Calculated properties

| compound | space group | system | functional | remark | result |
|---|---|---|---|---|---|
| Pd7Au | Fm-3m | Ni substituting for Pd (Ni_Pd) (next to 2 Au and 10 Pd), sublattice concentration 1/28 | DFT (r2SCAN) | doubtful | net spin moment of the cell 11.19 μB |
| (10-10) ZrMoN2 surface | P31m | t_film = 15.1 Å | DFT (r2SCAN) | - | surface energy 3.1 J/m² |